Relaxed structures from a DFT study of a regular Si-N bond near the interface of nitrided SiO2 on the polar faces of 4H-SiC

They can include metastable forms and reference structures, such as a clean host or a free molecule. Learned potentials proposed many of the starting structures, and made any amorphous part.

A reaction's end (C83H5N13O63Si122), relaxed in r2SCAN:
286
Lattice="11.0972 0 0 -0.4268 11.089 0 -0.4669 -0.38 26.8402" pbc="T T T"
C 7.987 0.702 0.546
C 2.028 2.059 0.714
C 3.288 7.288 0.694
C 0.21 7.948 0.686
C 10.131 2.94 0.797
C 6.342 6.514 0.754
N 5.006 1.377 0.925
C 1.217 5.058 0.865
N 8.376 8.786 0.888
N 5.407 9.566 0.867
N 2.451 10.25 0.942
N 10.545 10.971 0.898
N 7.096 3.607 0.972
N 4.195 4.284 0.973
N 9.252 5.823 1.007
Si 9.73 1.135 1.308
Si 5.029 7.852 1.28
Si 1.995 8.55 1.332
Si 10.047 9.288 1.296
Si 7.105 10.007 1.254
Si 1.578 0.324 1.361
Si 6.682 1.902 1.352
Si 3.759 2.588 1.363
Si 0.765 3.332 1.426
Si 8.778 4.135 1.431
Si 5.843 4.776 1.436
Si 2.946 5.514 1.426
Si 8.05 7.076 1.403
Si 4.141 10.758 1.362
Si -0.157 6.249 1.466
C 9.685 1.133 3.214
C 6.711 1.856 3.244
C 4.995 7.772 3.198
C 1.994 8.496 3.229
C 10.127 9.238 3.21
C 7.13 10.028 3.186
C 4.144 10.732 3.25
C 1.579 0.378 3.25
C 3.714 2.591 3.259
C 0.747 3.333 3.293
C 8.833 4.087 3.299
C 5.857 4.827 3.302
C 2.884 5.563 3.294
C -0.118 6.287 3.317
C 7.981 7.056 3.279
Si 8.839 10.486 3.845
Si 6.278 0.139 3.878
Si 3.289 0.869 3.891
Si 0.301 1.604 3.885
Si 8.409 2.352 3.889
Si 5.428 3.089 3.899
Si 2.455 3.828 3.913
Si 10.549 4.56 3.922
Si 7.558 5.328 3.921
Si 4.585 6.062 3.905
Si 1.593 6.786 3.907
Si 9.692 7.538 3.905
Si 6.701 8.297 3.859
Si 3.712 9.005 3.863
Si 0.723 9.738 3.873
C 6.278 0.137 5.781
C 3.292 0.872 5.787
C 0.302 1.606 5.777
C 8.414 2.35 5.784
C 5.434 3.092 5.789
C 2.449 3.833 5.797
C 10.55 4.568 5.802
C 7.559 5.323 5.803
C 4.582 6.062 5.793
C 1.589 6.79 5.798
C 9.69 7.536 5.792
C 6.697 8.281 5.769
C 3.713 9.003 5.772
C 0.729 9.735 5.772
C 8.838 10.479 5.754
Si 1.583 0.369 6.397
Si 9.692 1.109 6.393
Si 6.709 1.858 6.415
Si 3.729 2.599 6.41
Si 0.737 3.334 6.407
Si 8.835 4.083 6.406
Si 5.854 4.823 6.42
Si 2.878 5.562 6.414
Si -0.126 6.303 6.41
Si 7.981 7.049 6.417
Si 4.997 7.783 6.415
Si 2.01 8.512 6.419
Si 10.119 9.257 6.409
Si 7.131 9.997 6.404
Si 4.143 10.728 6.41
C 1.586 0.365 8.279
C 9.692 1.104 8.274
C 6.709 1.862 8.306
C 3.735 2.603 8.29
C 0.738 3.336 8.29
C 8.83 4.088 8.281
C 5.851 4.821 8.31
C 2.88 5.562 8.294
C -0.131 6.308 8.288
C 7.984 7.044 8.312
C 4.995 7.777 8.309
C 2.008 8.511 8.319
C 10.121 9.26 8.305
C 7.13 9.994 8.301
C 4.142 10.727 8.309
Si -0.115 -0.106 8.935
Si 7.989 0.629 8.934
Si 5 1.366 8.938
Si 2.037 2.079 8.888
Si 10.096 2.837 8.869
Si 7.134 3.592 8.937
Si 4.147 4.327 8.947
Si 1.165 5.095 8.891
Si 9.27 5.804 8.934
Si 6.275 6.546 8.944
Si 8.414 8.772 8.94
Si 5.422 9.495 8.945
Si 3.29 7.279 8.955
Si 0.294 8.021 8.951
Si 2.432 10.235 8.952
C 10.088 2.836 10.72
C -0.107 -0.097 10.843
C 7.99 0.633 10.834
C 4.996 1.367 10.835
C 2.047 2.069 10.751
C 7.141 3.597 10.834
C 1.167 5.106 10.753
C 9.274 5.801 10.839
C 6.278 6.545 10.842
C 8.417 8.778 10.836
C 5.416 9.485 10.847
C 4.15 4.329 10.858
C 3.282 7.271 10.863
C 0.282 8.018 10.861
C 2.426 10.23 10.865
Si 0.734 3.335 11.157
Si 9.711 1.144 11.441
Si 6.703 1.873 11.446
Si 8.868 4.064 11.445
Si 7.992 7.048 11.444
Si 1.592 0.395 11.504
Si 3.708 2.602 11.465
Si 5.868 4.823 11.483
Si 2.846 5.541 11.49
Si -0.118 6.277 11.494
Si 4.988 7.752 11.495
Si 1.988 8.497 11.489
Si 10.121 9.279 11.48
Si 7.121 9.998 11.457
Si 4.142 10.727 11.462
C 0.736 3.329 12.883
C 9.727 1.169 13.346
C 6.687 1.884 13.319
C 8.001 7.058 13.31
C 7.111 10.008 13.345
C 3.692 2.613 13.377
C 8.904 4.049 13.37
C 5.908 4.833 13.399
C 2.826 5.505 13.427
C 4.97 7.724 13.419
C 1.972 8.489 13.375
C 10.115 9.31 13.392
C 4.138 10.715 13.353
C 1.595 0.417 13.496
C -0.123 6.254 13.451
Si 6.255 0.158 13.948
Si 0.363 1.838 13.906
Si 8.408 2.356 13.934
Si 2.217 3.738 13.894
Si -0.368 4.386 13.911
Si 7.666 5.333 13.937
Si 3.687 8.988 13.933
Si 8.807 10.548 13.947
Si 3.336 0.89 14.011
Si 5.426 3.131 13.999
Si 9.679 7.581 13.973
Si 6.7 8.262 13.979
Si 4.551 5.964 14.056
Si 1.574 6.738 14.087
Si 0.72 9.746 14.076
C 0.742 3.299 15.203
H 6.711 8.258 15.46
O 3.638 0.975 15.637
O 8.387 2.177 15.588
O 7.961 5.447 15.552
O 3.495 8.965 15.558
O 8.554 10.726 15.585
N 6.295 0.403 15.695
O 4.535 5.675 15.694
N 9.507 7.774 15.683
N 5.386 3.107 15.764
N 0.74 9.437 15.825
N 1.656 6.812 15.865
Si 7.914 0.721 16.204
Si 5.057 1.467 16.302
H 0.738 3.275 16.293
Si 2.145 8.455 16.3
Si 8.993 6.31 16.463
Si 5.004 4.505 16.742
O 10.398 5.467 16.673
Si -0.619 8.78 16.705
H 8.441 3.404 17.14
Si 0.636 6.275 17.178
O 6.089 5.213 17.716
O 0.045 7.696 17.732
O 7.915 0.832 17.782
O 3.907 3.926 17.832
O 8.219 6.811 17.76
O 2.604 8.432 17.828
O 9.77 9.701 17.834
O 4.903 1.513 17.918
O 8.573 3.815 18.006
H 9.444 3.508 18.275
Si 6.88 6.355 18.534
O 1.167 5.66 18.608
O 5.955 7.683 18.705
O 0.264 0.67 18.848
Si 3.993 2.588 18.758
O 2.506 1.993 18.969
Si 10.007 10.472 19.23
Si 7.615 0.376 19.297
O 6.015 10.342 19.349
Si 2.466 8.86 19.365
O 2.061 10.426 19.369
Si 1.715 0.745 19.579
O 8.997 -0.257 19.804
Si 5.529 8.834 19.759
O 7.424 5.839 19.959
Si 0.681 6.379 20.025
O 3.938 8.782 20.014
O 10.141 6.209 20.108
O 1.427 7.84 20.094
O 7.413 1.725 20.154
O 4.62 2.802 20.222
O -0.374 9.81 20.565
Si 8.798 5.527 20.752
O 8.931 3.901 20.897
O 1.418 0.865 21.181
O 6.215 8.444 21.164
Si 7.916 2.713 21.347
O 1.192 5.654 21.388
Si 5.125 2.613 21.742
Si 0.207 10.673 21.836
O 6.541 3.385 21.907
O 5.434 1.07 22.156
O 8.583 6.157 22.22
O 7.586 10.426 22.167
O 8.647 1.837 22.505
Si 6.599 9.205 22.518
O 10.52 0.042 22.777
O 3.979 3.116 22.751
O 1.26 9.903 22.8
Si 8.964 0.328 23.004
Si 1.294 5.783 22.993
O 5.305 9.81 23.269
O 2.35 6.922 23.439
Si 5.276 0.241 23.538
O 1.831 4.374 23.546
Si 7.733 6.614 23.493
O 7.335 8.167 23.469
O 6.401 5.705 23.662
O -0.096 6.129 23.731
O 3.714 0.23 23.872
Si 3.184 3.662 24.036
Si 2.035 10.357 24.159
O 8.618 0.011 24.573
O 4.592 7.316 24.692
O 6.135 0.876 24.779
O 4.202 4.679 24.776
Si 5.3 5.86 24.825
O 8.637 6.531 24.812
Si 2.994 7.522 24.787
O 2.575 9.058 24.93
O 1.503 0.129 25.126
O 2.646 2.535 25.068
Si 10.128 6.05 25.092
O -0.055 2.156 25.206
O 8.268 2.37 25.349
Si 7.598 0.868 25.513
O 9.987 4.468 25.459
Si 1.423 1.652 25.679
Si 9.734 2.911 25.818
O 2.529 6.7 26.116
O -0.285 7.145 26.117
O 6.132 5.86 26.205
H 0.794 4.684 26.614

A reaction's end (C83H5N13O63Si122), relaxed in r2SCAN:
286
Lattice="11.0972 0 0 -0.4268 11.089 0 -0.4669 -0.38 26.8402" pbc="T T T"
C 8.002 0.714 0.546
C 2.041 2.058 0.707
C 6.351 6.506 0.745
C 3.299 7.289 0.69
C 0.227 7.946 0.699
C 10.15 2.94 0.8
N 5.013 1.363 0.925
C 1.229 5.051 0.862
N 8.387 8.777 0.881
N 5.418 9.556 0.859
N 2.46 10.236 0.934
N 10.553 10.961 0.89
N 7.104 3.595 0.972
N 4.205 4.273 0.963
N 9.261 5.812 1.006
Si 7.116 10.001 1.241
Si 1.587 0.314 1.346
Si 9.743 1.13 1.303
Si 5.04 7.843 1.276
Si 2.006 8.541 1.34
Si 10.057 9.279 1.295
Si 6.688 1.891 1.356
Si 3.769 2.577 1.358
Si 0.78 3.325 1.428
Si 8.787 4.124 1.431
Si 5.852 4.765 1.427
Si 2.958 5.506 1.416
Si 8.059 7.064 1.396
Si 4.149 10.744 1.356
Si -0.147 6.239 1.465
C 1.586 0.357 3.239
C 9.693 1.114 3.207
C 6.715 1.835 3.242
C 5.002 7.751 3.192
C 2.002 8.475 3.231
C 10.133 9.218 3.206
C 7.137 10.008 3.175
C 4.149 10.709 3.243
C 3.72 2.571 3.253
C 0.755 3.314 3.291
C 8.838 4.066 3.296
C 5.862 4.806 3.295
C 2.891 5.543 3.286
C -0.112 6.264 3.314
C 7.987 7.035 3.271
Si 8.844 10.464 3.837
Si 6.283 0.115 3.87
Si 3.294 0.845 3.882
Si 0.309 1.581 3.877
Si 8.414 2.329 3.883
Si 5.432 3.066 3.893
Si 2.462 3.807 3.907
Si 10.554 4.537 3.918
Si 7.562 5.304 3.915
Si 4.59 6.039 3.898
Si 1.598 6.761 3.903
Si 9.696 7.513 3.899
Si 6.706 8.273 3.851
Si 3.718 8.98 3.859
Si 0.729 9.715 3.866
C 8.839 10.443 5.743
C 6.279 0.099 5.77
C 3.293 0.836 5.776
C 0.304 1.571 5.768
C 8.415 2.314 5.774
C 5.434 3.057 5.78
C 2.45 3.799 5.79
C 10.55 4.532 5.796
C 7.558 5.286 5.796
C 4.582 6.025 5.787
C 1.59 6.752 5.793
C 9.691 7.498 5.786
C 6.697 8.243 5.76
C 3.714 8.964 5.765
C 0.73 9.698 5.764
Si 1.583 0.331 6.385
Si 9.693 1.071 6.379
Si 6.709 1.82 6.402
Si 3.729 2.562 6.4
Si 0.737 3.298 6.399
Si 8.834 4.045 6.398
Si 5.853 4.784 6.413
Si 2.878 5.524 6.41
Si -0.126 6.264 6.405
Si 7.98 7.009 6.409
Si 4.997 7.743 6.409
Si 2.01 8.472 6.412
Si 10.119 9.218 6.399
Si 7.13 9.957 6.391
Si 4.143 10.688 6.398
C 1.581 0.313 8.263
C 9.689 1.055 8.256
C 6.704 1.81 8.291
C 3.728 2.554 8.278
C 0.733 3.291 8.28
C 8.825 4.038 8.271
C 5.844 4.77 8.303
C 2.876 5.511 8.291
C -0.133 6.257 8.284
C 7.979 6.991 8.303
C 4.991 7.723 8.303
C 2.004 8.457 8.312
C 10.117 9.207 8.293
C 7.125 9.939 8.284
C 4.137 10.672 8.293
Si 7.986 0.572 8.91
Si 4.992 1.31 8.916
Si 2.026 2.027 8.868
Si 10.091 2.786 8.855
Si 7.127 3.539 8.924
Si 4.141 4.275 8.944
Si 1.164 5.045 8.893
Si 9.266 5.752 8.927
Si 6.27 6.491 8.939
Si 0.289 7.969 8.943
Si 8.409 8.716 8.926
Si 5.418 9.438 8.932
Si 2.425 10.181 8.937
Si -0.549 10.93 8.916
Si 3.286 7.224 8.954
C 2.024 2.005 10.723
C 10.08 2.773 10.706
C 7.987 0.559 10.8
C 4.98 1.296 10.803
C 7.13 3.529 10.82
C 1.166 5.048 10.762
C 9.268 5.736 10.832
C 6.271 6.475 10.839
C 8.408 8.709 10.82
C 5.409 9.413 10.832
C 2.411 10.163 10.846
C -0.55 10.927 10.818
C 4.139 4.261 10.859
C 3.275 7.204 10.868
C 0.271 7.954 10.854
Si 0.724 3.273 11.15
Si 9.698 1.077 11.42
Si 6.694 1.788 11.4
Si 3.681 2.521 11.431
Si 8.857 3.995 11.427
Si 7.986 6.98 11.435
Si 7.114 9.929 11.436
Si 4.13 10.655 11.434
Si 1.571 0.328 11.473
Si 5.859 4.752 11.483
Si 2.85 5.475 11.517
Si -0.126 6.214 11.494
Si 4.983 7.68 11.498
Si 1.976 8.43 11.482
Si 10.106 9.216 11.463
C 0.723 3.264 12.876
C 6.673 1.773 13.247
C 9.706 1.1 13.324
C 3.642 2.504 13.322
C 8.89 3.969 13.348
C 7.992 6.982 13.305
C 7.103 9.927 13.322
C 4.118 10.625 13.315
C 1.556 0.34 13.444
C 5.898 4.731 13.412
C 4.967 7.637 13.425
C 1.954 8.412 13.368
C 10.093 9.245 13.372
C 2.838 5.426 13.493
C -0.136 6.185 13.461
Si 6.235 0.059 13.919
Si 0.338 1.765 13.886
Si 8.369 2.272 13.893
Si 5.376 2.981 13.892
Si 2.203 3.651 13.902
Si -0.388 4.308 13.903
Si 7.662 5.249 13.911
Si 3.677 8.903 13.915
Si 8.784 10.486 13.939
Si 3.29 0.778 13.958
Si 9.667 7.524 13.964
Si 6.692 8.191 13.969
Si 0.696 9.682 14.044
Si 4.583 5.876 14.138
Si 1.562 6.667 14.11
C 0.712 3.214 15.2
H 6.715 8.194 15.45
O 8.272 2.114 15.535
O 8.012 5.391 15.533
O 3.481 8.885 15.538
O 3.519 0.759 15.596
N 5.241 2.796 15.576
O 8.526 10.686 15.576
N 6.246 0.224 15.679
N 9.491 7.768 15.68
O 4.708 5.674 15.796
N 0.713 9.417 15.795
N 1.613 6.782 15.892
H 6.053 3.147 16.084
Si 7.845 0.66 16.183
Si 4.937 1.252 16.238
H 0.693 3.181 16.289
Si 2.111 8.439 16.28
Si 8.975 6.331 16.458
Si 10.453 8.804 16.703
H 7.252 4.475 16.767
O 10.332 5.46 16.792
Si 0.594 6.287 17.223
Si 5.125 5.034 17.257
O 6.537 4.194 17.36
O 8.076 6.734 17.698
O 0.002 7.723 17.741
O 7.824 0.853 17.754
O 4.816 1.467 17.843
O 2.549 8.496 17.805
O 9.755 9.742 17.829
O 4.041 4.041 17.969
O 5.425 6.285 18.249
Si 4.045 2.604 18.735
O 1.172 5.738 18.653
Si 6.851 6.888 18.725
O 0.293 0.722 18.783
O 2.515 2.105 18.939
O 6.534 8.463 18.872
Si 10.003 10.561 19.202
Si 7.65 0.626 19.333
Si 2.512 8.969 19.329
O 2.101 10.532 19.357
Si 1.729 0.843 19.535
O 6.35 -0.266 19.699
O 9.006 -0.105 19.778
O 4.027 8.913 19.864
Si 5.595 9.251 19.922
O 7.451 6.191 20.049
Si 0.718 6.514 20.047
O 7.615 2.06 20.052
O 10.171 6.451 20.136
O 1.509 7.951 20.111
O 4.702 2.684 20.204
O -0.388 9.909 20.55
Si 8.83 5.811 20.812
O 8.925 4.189 20.954
O 1.409 0.969 21.135
Si 7.965 2.947 21.358
O 1.195 5.75 21.396
O 6.035 8.687 21.368
Si 5.162 2.654 21.745
Si 0.63 -0.303 21.809
O 6.533 3.511 21.894
O 7.609 10.559 22.182
O 5.545 1.16 22.26
O 8.659 6.428 22.282
O 8.677 2.011 22.487
O 3.965 3.15 22.702
Si 6.62 9.385 22.678
O 10.531 0.186 22.762
O 1.263 10.01 22.767
Si 8.977 0.495 22.992
Si 1.308 5.847 22.998
O 2.369 6.978 23.443
O 1.842 4.428 23.528
Si 7.769 6.774 23.56
O 7.388 8.328 23.583
O 5.414 9.983 23.556
Si 5.296 0.396 23.664
O 6.446 5.841 23.65
O -0.081 6.185 23.741
O 3.713 0.327 23.86
Si 3.194 3.707 24.003
Si 2.046 10.428 24.131
O 8.588 0.163 24.55
O 4.238 4.725 24.71
O 4.609 7.372 24.705
Si 5.323 5.916 24.803
Si 3.012 7.584 24.787
O 6.092 1.098 24.906
O 8.659 6.595 24.876
O 2.599 9.125 24.888
O 1.511 0.175 25.116
O 2.655 2.594 25.055
Si 10.155 6.096 25.105
O -0.039 2.204 25.202
O 8.275 2.48 25.378
Si 7.593 0.986 25.545
O 10.023 4.516 25.467
Si 1.439 1.696 25.67
Si 9.762 2.963 25.831
O 2.539 6.751 26.107
O -0.238 7.17 26.128
O 6.138 5.865 26.193
H 0.805 4.675 26.612

A reaction's end (C83H5N13O63Si122), relaxed in r2SCAN:
286
Lattice="11.0972 0 0 -0.4268 11.089 0 -0.4669 -0.38 26.8402" pbc="T T T"
C 7.984 0.701 0.546
C 2.026 2.058 0.713
C 3.287 7.287 0.692
C 0.209 7.946 0.683
C 10.129 2.938 0.796
C 6.341 6.513 0.752
N 5.005 1.376 0.923
C 1.215 5.057 0.863
N 8.374 8.785 0.886
N 5.405 9.565 0.866
N 2.45 10.249 0.941
N 10.543 10.97 0.897
N 7.095 3.606 0.971
N 4.193 4.283 0.971
N 9.25 5.822 1.005
Si 9.729 1.134 1.308
Si 5.028 7.851 1.278
Si 1.994 8.549 1.33
Si 10.046 9.287 1.293
Si 7.103 10.006 1.254
Si 1.576 0.323 1.36
Si 6.68 1.901 1.351
Si 3.757 2.587 1.361
Si 0.764 3.331 1.424
Si 8.777 4.134 1.43
Si 5.842 4.776 1.434
Si 2.944 5.514 1.425
Si 8.049 7.075 1.401
Si 4.139 10.757 1.361
Si -0.158 6.248 1.464
C 1.578 0.377 3.249
C 9.684 1.133 3.212
C 6.71 1.856 3.243
C 4.994 7.772 3.196
C 1.993 8.496 3.228
C 10.126 9.238 3.208
C 7.129 10.028 3.184
C 4.142 10.732 3.248
C 3.713 2.59 3.258
C 0.746 3.333 3.291
C 8.831 4.087 3.297
C 5.856 4.827 3.301
C 2.882 5.563 3.293
C -0.119 6.286 3.315
C 7.98 7.056 3.277
Si 8.838 10.486 3.844
Si 6.277 0.139 3.877
Si 3.287 0.869 3.89
Si 0.3 1.604 3.884
Si 8.407 2.352 3.888
Si 5.426 3.089 3.898
Si 2.454 3.828 3.912
Si 10.547 4.56 3.921
Si 7.557 5.327 3.92
Si 4.583 6.062 3.903
Si 1.591 6.786 3.906
Si 9.69 7.537 3.903
Si 6.7 8.296 3.858
Si 3.711 9.005 3.862
Si 0.722 9.737 3.872
C 6.276 0.137 5.78
C 3.291 0.873 5.785
C 0.3 1.607 5.776
C 8.412 2.351 5.783
C 5.433 3.093 5.788
C 2.448 3.834 5.796
C 10.549 4.569 5.801
C 7.558 5.324 5.802
C 4.581 6.063 5.792
C 1.588 6.79 5.797
C 9.689 7.537 5.791
C 6.696 8.282 5.768
C 3.712 9.003 5.771
C 0.727 9.736 5.771
C 8.837 10.48 5.753
Si 1.582 0.37 6.396
Si 9.69 1.11 6.392
Si 6.707 1.859 6.414
Si 3.728 2.6 6.409
Si 0.736 3.335 6.407
Si 8.834 4.084 6.405
Si 5.853 4.824 6.419
Si 2.876 5.563 6.413
Si -0.127 6.304 6.409
Si 7.979 7.05 6.416
Si 4.995 7.784 6.414
Si 2.008 8.513 6.418
Si 10.118 9.258 6.408
Si 7.129 9.998 6.403
Si 4.142 10.729 6.409
C 1.585 0.367 8.278
C 9.69 1.106 8.273
C 6.707 1.864 8.306
C 3.734 2.604 8.289
C 0.737 3.338 8.289
C 8.828 4.09 8.28
C 5.849 4.822 8.309
C 2.878 5.563 8.293
C -0.132 6.31 8.287
C 7.982 7.046 8.31
C 4.994 7.779 8.308
C 2.007 8.513 8.318
C 10.12 9.262 8.304
C 7.128 9.996 8.3
C 4.14 10.728 8.308
Si -0.116 -0.104 8.934
Si 7.987 0.63 8.934
Si 4.998 1.368 8.938
Si 2.035 2.081 8.888
Si 10.094 2.839 8.868
Si 7.132 3.594 8.936
Si 4.145 4.329 8.947
Si 1.164 5.096 8.89
Si 9.269 5.806 8.933
Si 6.273 6.548 8.943
Si 8.413 8.774 8.939
Si 5.421 9.497 8.944
Si 3.289 7.281 8.954
Si 0.293 8.023 8.95
Si 2.431 10.237 8.952
C 10.087 2.838 10.72
C -0.108 -0.094 10.841
C 7.989 0.636 10.833
C 4.994 1.37 10.836
C 2.045 2.072 10.751
C 7.14 3.6 10.833
C 1.165 5.109 10.753
C 9.273 5.803 10.838
C 6.276 6.548 10.841
C 8.415 8.782 10.834
C 5.415 9.488 10.847
C 4.148 4.332 10.857
C 3.28 7.274 10.863
C 0.281 8.021 10.861
C 2.425 10.233 10.865
Si 0.733 3.338 11.157
Si 9.71 1.146 11.441
Si 6.702 1.876 11.446
Si 8.867 4.067 11.444
Si 7.991 7.05 11.441
Si 1.591 0.398 11.504
Si 3.706 2.604 11.465
Si 5.866 4.825 11.482
Si 2.845 5.544 11.491
Si -0.119 6.28 11.493
Si 4.986 7.755 11.495
Si 1.986 8.5 11.489
Si 10.119 9.283 11.479
Si 7.12 10.001 11.457
Si 4.141 10.73 11.463
C 0.734 3.332 12.883
C 9.726 1.173 13.345
C 6.687 1.888 13.319
C 7.999 7.062 13.306
C 7.11 10.011 13.346
C 3.691 2.616 13.377
C 8.903 4.053 13.369
C 5.906 4.837 13.398
C 2.825 5.508 13.429
C -0.125 6.258 13.449
C 4.968 7.728 13.419
C 1.969 8.493 13.375
C 10.113 9.315 13.389
C 4.137 10.718 13.354
C 1.593 0.421 13.496
Si 6.255 0.162 13.949
Si 0.362 1.842 13.906
Si 8.409 2.36 13.934
Si 2.215 3.741 13.896
Si -0.37 4.39 13.911
Si 7.663 5.337 13.934
Si 3.685 8.991 13.934
Si 8.805 10.553 13.95
Si 3.335 0.893 14.012
Si 5.424 3.134 13.997
Si 9.677 7.587 13.968
Si 6.699 8.266 13.978
Si 4.55 5.968 14.057
Si 1.571 6.742 14.089
Si 0.718 9.749 14.076
C 0.738 3.302 15.205
O 7.954 5.458 15.549
H 6.709 8.26 15.459
O 3.638 0.977 15.639
O 8.396 2.183 15.586
O 3.49 8.966 15.558
O 8.551 10.732 15.59
N 6.297 0.41 15.697
O 4.54 5.682 15.696
N 9.499 7.786 15.676
N 5.382 3.111 15.761
N 0.734 9.441 15.825
N 1.651 6.816 15.866
Si 7.915 0.735 16.205
Si 5.056 1.472 16.301
H 0.728 3.277 16.294
Si 2.138 8.459 16.302
Si 8.99 6.323 16.45
Si 5.005 4.508 16.739
O 10.387 5.472 16.654
Si -0.625 8.783 16.704
H 8.924 3.414 17.196
Si 0.625 6.271 17.175
O 6.096 5.203 17.721
O 0.037 7.696 17.727
O 7.903 0.859 17.787
O 3.909 3.93 17.832
O 8.226 6.811 17.758
O 2.597 8.452 17.829
O 9.752 9.694 17.836
O 4.91 1.522 17.919
O 8.775 3.795 18.07
H 8.156 3.181 18.478
Si 6.892 6.349 18.531
O 1.169 5.665 18.601
O 5.978 7.684 18.709
O 0.297 0.64 18.825
Si 3.998 2.595 18.761
O 2.52 1.994 18.99
Si 10.019 10.469 19.225
Si 7.63 0.386 19.306
Si 2.478 8.859 19.374
O 6.037 10.347 19.372
O 2.093 10.43 19.411
Si 1.726 0.742 19.588
O 9.019 -0.228 19.808
Si 5.547 8.83 19.765
O 7.439 5.8 19.941
Si 0.689 6.374 20.022
O 3.956 8.77 20.008
O 7.448 1.771 20.133
O 10.151 6.221 20.12
O 1.44 7.836 20.096
O 4.645 2.816 20.218
O -0.372 9.8 20.562
Si 8.813 5.53 20.755
O 8.934 3.912 20.963
O 1.398 0.868 21.185
O 6.226 8.428 21.169
Si 7.927 2.717 21.387
O 1.204 5.647 21.384
Si 5.123 2.609 21.745
Si 0.206 10.663 21.835
O 6.542 3.371 21.935
O 5.432 1.062 22.143
O 8.573 6.201 22.203
O 7.582 10.416 22.167
O 8.648 1.815 22.523
Si 6.594 9.197 22.524
O 3.971 3.104 22.747
O 10.518 0.013 22.785
O 1.267 9.899 22.795
Si 8.966 0.304 23.016
Si 1.295 5.779 22.988
O 5.292 9.805 23.257
O 2.345 6.921 23.439
Si 5.273 0.238 23.53
O 1.832 4.372 23.549
Si 7.731 6.621 23.492
O 7.321 8.172 23.495
O 6.405 5.703 23.659
O -0.098 6.121 23.723
O 3.713 0.234 23.868
Si 3.183 3.657 24.035
Si 2.037 10.355 24.155
O 8.616 -0.008 24.582
O 4.591 7.31 24.685
O 6.138 0.87 24.768
O 4.208 4.671 24.769
Si 5.302 5.856 24.82
O 8.639 6.525 24.807
Si 2.995 7.521 24.784
O 2.581 9.058 24.927
O 1.504 0.125 25.124
O 2.646 2.532 25.069
Si 10.13 6.045 25.087
O -0.056 2.15 25.204
O 8.27 2.359 25.345
Si 7.596 0.86 25.513
O 9.985 4.462 25.456
Si 1.422 1.648 25.678
Si 9.734 2.905 25.817
O 2.53 6.699 26.114
O -0.285 7.14 26.113
O 6.131 5.859 26.202
H 0.793 4.682 26.613
